First-principles data

formula & system & theory & remark & result \\
\hline
amorphous In-Zn oxide (In:Zn = 1:3) & O atom (neighbours Zn at 1.88 Å (which has 4 O), Zn at 1.91 Å (3 O), Zn at 1.97 Å (4 O); 2.32 Å from the defect) at an O vacancy with one H 3.4 Å away (charge -1; as H on metal; the missing O was bonded to 4 Zn; the metals nearest to the vacant site are In at 1.8 Å, Zn at 1.9 Å, Zn at 1.9 Å, Zn at 2.7 Å and Zn at 3.1 Å) & r²SCAN & such values missed their lab check; a learned potential made the glass; it may ionize in a larger cell; metals trap two of the electrons, and in HSE06 such forms are almost never as stable as charge +1; the sign means little, as η is near 1 & quadrupole coupling C_Q of ¹⁷O 5.09 MHz; field-gradient asymmetry η 0.88 \\
amorphous In-Ga-Zn-O (In:Ga:Zn = 10:1:1) & O atom (bonded to 4 In; 3.59 Å from the defect) at interstitial H (charge +1; as a hydroxyl; nearest metals In at 2.5 Å, In at 2.6 Å, In at 2.6 Å, In at 2.7 Å and In at 3.2 Å) & r²SCAN & such values missed their lab check; a learned potential made the glass & quadrupole coupling C_Q of ¹⁷O 1.88 MHz; field-gradient asymmetry η 0.56 \\
Ga-Zn-O in the amorphous phase (Ga:Zn at. ratio 5:1) & O atom (bonded to 2 Ga and 1 Zn; to 3 Ga and 1 Zn without the defect; 3.19 Å from the defect) at an O vacancy holding one H (charge -1; as H on metal; the missing O was bonded to 3 Ga; nearest metals Ga at 1.9 Å, Ga at 2.0 Å, Ga at 2.5 Å, Ga at 2.9 Å and Zn at 3.0 Å) & LAK on r2SCAN geometries & such values missed their lab check; a learned potential made the glass; metals trap two of the electrons; includes a lasting rearrangement of the glass & quadrupole coupling C_Q of ¹⁷O 4.19 MHz \\
amorphous In-Ga-Zn-O (In:Ga:Zn = 3:1:1) & O atom (bonded to 3 In and 1 Zn; 2.59 Å from the defect) at an O vacancy holding two H (charge 0; as two H on metals; the missing O was bonded to 4 In; nearest metals In at 2.1 Å, In at 2.2 Å, In at 2.4 Å, In at 2.6 Å and In at 3.8 Å) & HSE06 on r2SCAN geometries & such values missed their lab check; a learned potential made the glass; the structure isn't a minimum in HSE06 & quadrupole coupling C_Q of ¹⁷O 2.49 MHz \\
amorphous In-Ga-Zn-O (In:Ga:Zn = 5:1:3) & O atom (bonded to 2 In, 1 Ga and 1 Zn; 3.68 Å from the defect) at an O vacancy with one H 2.5 Å away (charge -1; as H on metal; the missing O was bonded to 3 In and 1 Zn; the metals nearest to the vacant site are In at 1.6 Å, In at 1.8 Å, Zn at 2.7 Å, In at 2.7 Å and In at 3.3 Å) & r²SCAN & such values missed their lab check; a learned potential made the glass; metals trap two of the electrons, and in HSE06 such forms are almost never as stable as charge +1 & quadrupole coupling C_Q of ¹⁷O 1.71 MHz; field-gradient asymmetry η 0.72 \\
amorphous In-Ga-Zn-O (In:Ga:Zn = 3:2:1) & O atom (bonded to 2 In and 2 Ga; to 2 In and 1 Ga without the defect; 2.86 Å from the defect) at an O vacancy holding one H (charge -1; as H on metal; the missing O was bonded to 2 In, 1 Ga and 1 Zn; nearest metals Zn at 1.8 Å, Ga at 2.0 Å, In at 2.2 Å, In at 2.6 Å and In at 3.3 Å) & LAK on r2SCAN geometries & such values missed their lab check; a learned potential made the glass; it may ionize in a larger cell; metals trap two of the electrons, and in HSE06 such forms are almost never as stable as charge +1; includes a lasting rearrangement of the glass & quadrupole coupling C_Q of ¹⁷O 2.97 MHz \\
In-Zn-O in the amorphous phase (In:Zn at. ratio 1:2) & O atom (bonded to 1 In and 3 Zn; 3.23 Å from the defect) at interstitial H (charge -1; as H on metal; nearest metals Zn at 1.6 Å, In at 1.9 Å, Zn at 2.1 Å, Zn at 2.6 Å and Zn at 3.2 Å) & r²SCAN & such values missed their lab check; a learned potential made the glass; usually not the lowest form at this charge; the sign means little, as η is near 1 & quadrupole coupling C_Q of ¹⁷O -1.83 MHz; field-gradient asymmetry η 0.95 \\
In-Zn-O in the amorphous phase (In:Zn at. ratio 1:5) & O atom (bonded to 1 In and 3 Zn; 3.02 Å from the defect) at an O vacancy holding one H (charge +1; as H on metal; the missing O was bonded to 1 In and 3 Zn; nearest metals Zn at 2.0 Å, Zn at 2.2 Å, In at 2.6 Å, Zn at 2.7 Å and Zn at 3.2 Å) & r²SCAN & such values missed their lab check; a learned potential made the glass & quadrupole coupling C_Q of ¹⁷O -1.32 MHz; field-gradient asymmetry η 0.71 \\
In-Ga-O in the amorphous phase (In:Ga at. ratio 1:1) & O atom (bonded to 2 In and 1 Ga; 3.40 Å from the defect) at interstitial H (charge +1; as a hydroxyl; nearest metals In at 2.7 Å, In at 2.7 Å, In at 2.8 Å, Ga at 3.0 Å and Ga at 3.4 Å) & r²SCAN & such values missed their lab check; a learned potential made the glass & quadrupole coupling C_Q of ¹⁷O 5.63 MHz; field-gradient asymmetry η 0.68 \\
amorphous In-Ga-Zn-O (In:Ga:Zn = 3:1:2) & O atom (bonded to 3 In and 1 Zn; 3.17 Å from the defect) at an O vacancy with one H 4.4 Å away (charge -1; as H on metal; the missing O was bonded to 3 In; the metals nearest to the vacant site are In at 1.5 Å, In at 2.2 Å, Ga at 2.5 Å, In at 2.7 Å and In at 3.5 Å) & r²SCAN & such values missed their lab check; a learned potential made the glass; it may ionize in a larger cell; metals trap two of the electrons, and in HSE06 such forms are almost never as stable as charge +1; includes a lasting rearrangement of the glass & quadrupole coupling C_Q of ¹⁷O -1.83 MHz; field-gradient asymmetry η 0.48 \\
In-Ga-O in the amorphous phase (In:Ga at. ratio 2:1) & O atom (of a hydroxyl; neighbours In at 2.19 Å (which has 6 O), In at 2.20 Å (6 O), In at 2.34 Å (4 O); H at 0.974 Å; 0.97 Å from the defect) at interstitial H (charge -1; as a hydroxyl; nearest metals In at 2.5 Å, Ga at 2.6 Å, In at 2.6 Å, In at 2.7 Å and In at 3.3 Å) & LAK on r2SCAN geometries & such values missed their lab check; a learned potential made the glass; metals trap two of the electrons, and in HSE06 such forms are almost never as stable as charge +1 & quadrupole coupling C_Q of ¹⁷O -5.97 MHz; field-gradient asymmetry η 0.49 \\
amorphous In-Zn oxide (In:Zn = 5:1) & O atom (bonded to 4 In; 2.78 Å from the defect) at an O vacancy holding two H (charge +2; as one H on metal and a hydroxyl; the missing O was bonded to 3 In; nearest metals In at 2.0 Å, In at 2.1 Å, In at 2.3 Å, Zn at 3.4 Å and In at 3.6 Å) & r²SCAN & such values missed their lab check; a learned potential made the glass & quadrupole coupling C_Q of ¹⁷O -2.57 MHz; field-gradient asymmetry η 0.39 \\